Computed values

Within r2SCAN, Ag1 Am1 P2 Zn1 (P3m1) is found to have a NN Ag–P separation of 2.52 angstrom, a NN Zn–P separation of 2.52 angstrom and a NN Am–P separation of 2.86 angstrom.

Within r2SCAN, In1 Ir1 Nb1 Rh1 (I4̄m2) is found to have a Nb 4d orbital occupancy per atom of 4.1, a DOS-weighted average of E − EF over occupied Nb 4d states of -3.44 eV, a Rh 4d orbital occupancy per atom of 8.3, a DOS-weighted average of E − EF over occupied Rh 4d states of -3.12 eV, an Ir 5d orbital occupancy per atom of 8.0 and a DOS-weighted average of E − EF over occupied Ir 5d states of -3.40 eV.

Within r2SCAN+rVV10, C₂₆H₁₉N₃O₆ (C2) is found to have a compression modulus of 13 GPa.

BaRh3B2 (P6/mmm) was studied in r2SCAN, where its compression modulus equals 187 GPa.

Co1 Ir3 Ru2 (P2₁/m) was studied in r2SCAN, where its cobalt 3d density of states at the Fermi energy per eV per cobalt atom equals 1.00, its ruthenium 4d density of states at the Fermi energy per eV per ruthenium atom equals 0.86 and its iridium 5d density of states at the Fermi energy per eV per iridium atom equals 0.61.

Within r2SCAN, Cr1 Fe1 Pd4 (P4/mmm) is found to have a G of 65.6 GPa, an E-modulus of 174 GPa, a negative ratio of transverse to axial strain of 0.33, a D_calc of 10.3 g/cm³, a bulk modulus of 167 GPa and a universal anisotropy of 0.80.

Hg7O3Cl2 (Pbcm) was studied in r2SCAN shifted to the HSE06 gap, where its RI at 589 nm (along a) equals 2.66, its b-axis refractive index at 589 nm equals 3.07 and its real part of the refractive index for E ∥ c at 589 nm equals 2.44.

Within r2SCAN+rVV10, O3 Pb1 Rb1 Y1 (P2₁/m) is found to have a principal component of the electric field gradient at the rubidium site of -9.76 ×10²¹ V/m², a rubidium electric field gradient (EFG) asymmetry parameter of 0.19, a magnitude of CQ(Rb) of 31.5 MHz, a max. NQR freq. (Rb) of 15.8 MHz, a principal component of the electric field gradient at the lead site of -37.8 ×10²¹ V/m² and a lead electric field gradient (EFG) asymmetry parameter of 0.35.

B2 Ba3 Pd7 (R3̄m) was studied in r2SCAN, where its barium 5d density of states at the Fermi energy per eV per barium atom equals 0.25, its palladium 4d density of states at the Fermi energy per eV per palladium atom equals 0.15 and its boron 2p density of states at the Fermi energy per eV per boron atom equals 0.41.

Ba1 Cd1 F7 Sc1 (Cmcm) was studied in HSE06, where its calculated smallest direct gap equals 7.24 eV and its calculated band gap with SOC equals 7.16 eV.

Cu1 Ir1 Zn2 (Cmmm) was studied in r2SCAN, where its Re εr at 633 nm wavelength equals -3.2 and its dielectric loss factor ε″ at 633 nm wavelength equals 14.

Within r2SCAN, Mg4Ag2In5 (P2/m) is found to have an E_form of -0.14 eV per atom.